DFT results

Formula; Symmetry; Theory; Lowest q = 0 optical phonon frequency ν_opt (minus sign if imaginary) [cm⁻¹]
BaCoO2; Cmcm, orthorhombic; r2SCAN; 72.74